{"compound": "Na2Mn3I8", "space_group": "R-3m, rhombohedral", "method": "PBEsol+DMFT at 600 K", "magnetic-ion share of the DOS at whichever edge of that gap has the smaller share [%]": 15}
{"compound": "Sr3Cr2O8", "space_group": "C2, monoclinic", "system": "double counting: following, kelvin: 600", "method": "PBEsol+DMFT at 600 K", "magnetic-ion share of the DOS at whichever edge of that gap has the smaller share [%]": 0.0}
{"compound": "Tl4VCl6", "space_group": "Im-3m", "method": "PBEsol+DMFT at 600 K", "magnetic-ion share of the DOS at whichever edge of that gap has the smaller share [%]": 2}
{"compound": "Cs2MnCl6", "space_group": "Fm-3m, cubic", "system": "double counting: following, kelvin: 600", "method": "PBEsol+DMFT at 600 K", "magnetic-ion share of the DOS at whichever edge of that gap has the smaller share [%]": 8}
{"compound": "BaLaMnMoO6", "space_group": "R3, rhombohedral", "system": "double counting: following, kelvin: 600", "method": "PBEsol+DMFT at 600 K", "magnetic-ion share of the DOS at whichever edge of that gap has the smaller share [%]": 0.0}
{"compound": "Y2V2O3Se2", "space_group": "I4/mmm, tetragonal", "system": "double counting: following, kelvin: 600", "method": "PBEsol+DMFT at 600 K", "magnetic-ion share of the DOS at whichever edge of that gap has the smaller share [%]": 77}
{"compound": "Ba2CoRuO6", "space_group": "P-3m1, trigonal", "system": "double counting: following, kelvin: 600", "method": "PBEsol+DMFT at 600 K", "magnetic-ion share of the DOS at whichever edge of that gap has the smaller share [%]": 35}
{"compound": "zircon-type TmCrO4", "system": "double counting: following, kelvin: 600", "method": "PBEsol+DMFT at 600 K", "remark": "4f levels left out", "magnetic-ion share of the DOS at whichever edge of that gap has the smaller share [%]": 0.0}
{"compound": "CaFe2O4 (monocalcium ferrite)", "space_group": "Cmcm, orthorhombic", "method": "PBEsol+DMFT at 600 K", "magnetic-ion share of the DOS at whichever edge of that gap has the smaller share [%]": 41}
{"compound": "perovskite calcium ferrate(IV)", "space_group": "Pnma, orthorhombic", "system": "double counting: following, kelvin: 600", "method": "PBEsol+DMFT at 600 K", "magnetic-ion share of the DOS at whichever edge of that gap has the smaller share [%]": 0.0}
{"compound": "MnAlO3", "space_group": "P-1, triclinic", "method": "PBEsol+DMFT at 600 K", "magnetic-ion share of the DOS at whichever edge of that gap has the smaller share [%]": 59}
{"compound": "gammas-lithium iron orthosilicate", "method": "PBEsol+DMFT at 600 K", "magnetic-ion share of the DOS at whichever edge of that gap has the smaller share [%]": 84}
{"compound": "thiospinel CoRh2S4", "space_group": "Fd-3m", "system": "kelvin: 600", "method": "PBEsol+DMFT at 600 K", "magnetic-ion share of the DOS at whichever edge of that gap has the smaller share [%]": 12}
{"compound": "layered LiVO2", "space_group": "R-3m", "system": "double counting: following, kelvin: 600", "method": "PBEsol+DMFT at 600 K", "magnetic-ion share of the DOS at whichever edge of that gap has the smaller share [%]": 87}
{"compound": "K2RhS2", "space_group": "Immm, orthorhombic", "system": "double counting: following, kelvin: 600", "method": "PBEsol+DMFT at 600 K", "magnetic-ion share of the DOS at whichever edge of that gap has the smaller share [%]": 0.0}
{"compound": "GaCrV2O6", "space_group": "R3, rhombohedral", "system": "double counting: following, kelvin: 600", "method": "PBEsol+DMFT at 600 K", "magnetic-ion share of the DOS at whichever edge of that gap has the smaller share [%]": 56}
{"compound": "RbKMnCl5", "space_group": "P4/nmm", "method": "PBEsol+DMFT at 600 K", "magnetic-ion share of the DOS at whichever edge of that gap has the smaller share [%]": 42}
{"compound": "La2CoTcO6", "space_group": "P2_1/c, monoclinic", "system": "double counting: following, kelvin: 600", "method": "PBEsol+DMFT at 600 K", "magnetic-ion share of the DOS at whichever edge of that gap has the smaller share [%]": 59}
{"compound": "Mg2CrO4", "space_group": "Fd-3m, cubic", "system": "double counting: following, kelvin: 600", "method": "PBEsol+DMFT at 600 K", "magnetic-ion share of the DOS at whichever edge of that gap has the smaller share [%]": 70}
{"compound": "CsFeVSe4", "space_group": "I-4", "system": "double counting: following, kelvin: 600", "method": "PBEsol+DMFT at 600 K", "magnetic-ion share of the DOS at whichever edge of that gap has the smaller share [%]": 16}
{"compound": "bunsenite (nickel monoxide)", "system": "double counting: following, kelvin: 600", "method": "PBEsol+DMFT at 600 K", "magnetic-ion share of the DOS at whichever edge of that gap has the smaller share [%]": 0.0}
{"compound": "K6VBiTe3", "space_group": "P63mc", "system": "double counting: following, kelvin: 600", "method": "PBEsol+DMFT at 600 K", "magnetic-ion share of the DOS at whichever edge of that gap has the smaller share [%]": 48}
{"compound": "FeThS3", "space_group": "Cmcm, orthorhombic", "system": "double counting: following, kelvin: 600", "method": "PBEsol+DMFT at 600 K", "magnetic-ion share of the DOS at whichever edge of that gap has the smaller share [%]": 28}
{"compound": "Ba3Cr2O8 (barium chromate(V))", "space_group": "C2, monoclinic", "system": "double counting: following, kelvin: 600", "method": "PBEsol+DMFT at 600 K", "magnetic-ion share of the DOS at whichever edge of that gap has the smaller share [%]": 0.0}